O on Ag(111) exposed to 3 L O₂ at 350 K | PET-MAD (a learned potential) | ΔE_ads for the last O atoms to adsorb -1.42 eV | mean adsorption energy of oxygen -1.46 eV
O on Re(0001) exposed to 14 L O₂ at 400 K | the mean of r2SCAN and BEEF-vdW (remark: a saddle wasn't confirmed) | ΔE_ads for the last O atoms to adsorb -3.14 eV | mean adsorption energy of oxygen -3.44 eV
O on Pt(111) exposed to 30 L O₂ at 700 K | the mean of r2SCAN and BEEF-vdW (remark: a saddle wasn't confirmed) | ΔE_ads for the last O atoms to adsorb -1.08 eV | mean adsorption energy of oxygen -1.08 eV
O on Zr(0001) exposed to 10 L O₂ at 450 K | PET-MAD (a learned potential) | ΔE_ads for the last O atoms to adsorb -6.46 eV | mean adsorption energy of oxygen -6.86 eV
O on Au(111) exposed to 3 L O₂ at 350 K | PET-MAD (a learned potential) | ΔE_ads for the last O atoms to adsorb -0.804 eV | mean adsorption energy of oxygen -0.861 eV
oxygen on a monolayer of Pd on Au(111), after 30 L of O2 at 400 K | BEEF-vdW (VASP) | ΔE_ads for the last O atoms to adsorb -1.19 eV | mean adsorption energy of oxygen -1.16 eV
O* on Pt_ML/Ir(111) after O₂ exposure (100 L, T = 300 K) | PET-MAD (a learned potential) | ΔE_ads for the last O atoms to adsorb -1.02 eV | mean adsorption energy of oxygen -1.35 eV
O on Ru(0001) exposed to 10 L O₂ at 300 K | BEEF-vdW (VASP) | ΔE_ads for the last O atoms to adsorb -1.79 eV | mean adsorption energy of oxygen -2.24 eV
oxygen on Nb(110), after 100 L of O2 at 300 K | PET-MAD (a learned potential) | ΔE_ads for the last O atoms to adsorb -4.93 eV | mean adsorption energy of oxygen -5.51 eV
O on Pd(111) exposed to 30 L O₂ at 200 K | the mean of r2SCAN and BEEF-vdW | ΔE_ads for the last O atoms to adsorb -1.39 eV | mean adsorption energy of oxygen -1.38 eV